First-principles data

Calculations on Ba2Bi2O2Te3 in C2/m with LDA yield a directional harmonic mean hole mass ⟨1/mh*⟩⁻¹ of 0.332 m_0.
Calculations on KYSSe in R3m with TPSS yield a directional harmonic mean hole mass ⟨1/mh*⟩⁻¹ of 0.533 m_0.
Calculations on NaAg2InCl6 in R3 with WC (remark: doubtful) yield a directional harmonic mean hole mass ⟨1/mh*⟩⁻¹ of 2.153 m_0.
With SOGGA11, we obtain for LuAlCO in R-3m a directional harmonic mean hole mass ⟨1/mh*⟩⁻¹ of 0.432 m_0.
With optB86b-vdW, we obtain for In2AlAs3 in C222_1 a directional harmonic mean hole mass ⟨1/mh*⟩⁻¹ of 0.073 m_0.
With HSE, we obtain for Mg3GeC2N6 in C2/m a directional harmonic mean hole mass ⟨1/mh*⟩⁻¹ of 1.027 m_0.
Calculations on Ag2AsGaO4 in P-3m1 with r²SCAN (remark: doubtful) yield a directional harmonic mean hole mass ⟨1/mh*⟩⁻¹ of 2.730 m_0.
Calculations on stannite Ag2CdGeSe4 with r²SCAN (remark: doubtful: the gap is so narrow that the bands may be inverted) yield a directional harmonic mean hole mass ⟨1/mh*⟩⁻¹ of 0.140 m_0.
With LDA, we obtain for KSrP in F-43m (remark: doubtful) a directional harmonic mean hole mass ⟨1/mh*⟩⁻¹ of 1.246 m_0.
Calculations on BaMg2O3 in P-3m1 with r²SCAN (remark: doubtful: two programs disagree under PBEsol) yield a directional harmonic mean hole mass ⟨1/mh*⟩⁻¹ of 1.015 m_0.
Calculations on K3RbTl4S4 in P3m1 with BEEF-vdW yield a directional harmonic mean hole mass ⟨1/mh*⟩⁻¹ of 1.411 m_0 and an enthalpy of mixing ΔH_mix from the P3m1 end members RbTlS and KTlS of 0.640 meV per atom.
With rev-vdW-DF2, we obtain for In2Ga4TeS3Se2 in Cm a directional harmonic mean hole mass ⟨1/mh*⟩⁻¹ of 0.637 m_0.
With WC, we obtain for Sc2InAlN4 in R-3m a directional harmonic mean hole mass ⟨1/mh*⟩⁻¹ of 0.632 m_0.
With r²SCAN, we obtain for LiAgSe in Cmme a directional harmonic mean hole mass ⟨1/mh*⟩⁻¹ of 0.492 m_0.
With GAM, we obtain for ScCuHfS4 in Imma (remark: doubtful: the gap is so narrow that the bands may be inverted) a directional harmonic mean hole mass ⟨1/mh*⟩⁻¹ of 0.395 m_0.
With TPSS, we obtain for CsRbCa2Bi2 in P4mm (remark: doubtful) a directional harmonic mean hole mass ⟨1/mh*⟩⁻¹ of 2.275 m_0.
Calculations on Sr2ScSbO6 in Fm-3m with r2SCAN+D3(BJ) yield a directional harmonic mean hole mass ⟨1/mh*⟩⁻¹ of 1.164 m_0 and a frequency of the highest optical mode at Γ in the computed cell of 836.1 cm⁻¹.
With r²SCAN, we obtain for LiScAuIn in F-43m a directional harmonic mean hole mass ⟨1/mh*⟩⁻¹ of 0.350 m_0.
Calculations on MgZn2SSe2 in Cmc21 with r2SCAN+SOC yield a directional harmonic mean hole mass ⟨1/mh*⟩⁻¹ of 0.456 m_0.
With GAM, we obtain for ZnReO3 in R-3 a directional harmonic mean hole mass ⟨1/mh*⟩⁻¹ of 2.308 m_0.
Calculations on YGaO3 in R32 with TASK (remark: doubtful) yield a directional harmonic mean hole mass ⟨1/mh*⟩⁻¹ of 2.004 m_0.
With r2SCAN+D3(BJ), we obtain for ScInTe3 in Cmc21 a directional harmonic mean hole mass ⟨1/mh*⟩⁻¹ of 0.413 m_0.
Calculations on Sn2GeSi7 in R3m with r²SCAN (remark: doubtful: the gap is so narrow that the bands may be inverted) yield a directional harmonic mean hole mass ⟨1/mh*⟩⁻¹ of 0.172 m_0.
Calculations on Hg2As3P in Pc with HSE (remark: doubtful) yield a directional harmonic mean hole mass ⟨1/mh*⟩⁻¹ of 0.503 m_0.